DFT results

Crystal; Symmetry; Method; Mixing enthalpy with respect to P3m1 In3GaPAs3 and P3m1 Al3GaPAs3 [meV per atom]
ordered Al0.25In0.5Ga0.25P0.25As0.75; Cm; PET-MAD-S 1.6+D3(BJ) (machine-learned potential); 6.233